Formula, Symmetry, Case, observed, Theory, Calculated minimum direct band gap [eV]
ordered Cs0.5K0.5Br, R-3m, -, -, HSE06@PBE, 5.313
ordered CsCl0.5I0.5, R-3m, -, -, PBE0@PBE, 5.963
Sn2GeSeTe2, P3m1, -, -, DFT-r2SCAN, 0.503
In4Te2SeS, Cm, "nanosheet, 2 monolayers", -, DFT-HSE06, 1.405
WSeTe, P6_3mc, "nanosheet, 1-layer", -, DFT-HSE06, 2.021
MgP2SnS6, C2, -, -, HSE06@PBE, 2.935
ordered GaP0.5As0.5, Pmc2_1, -, "GaP0.5As0.5 (alloy, F-43m): smallest direct gap = 2.04 eV (polycrystal, 1e+17 carriers per cm³, 300 K, electroreflectance)", GLLB-SC, 1.553
ZrO2, P42/nmc, "(100) surface, 3.6 Å film", "ZrO2 (tetragonal, P42/nmc): smallest direct gap = 5.87 eV (film, nanostructure, 5 nm layers in Al2O3 nanolaminate, Al2O3 absorption subtracted, optical transmission and reflection)", PBE0@PBE, 6.288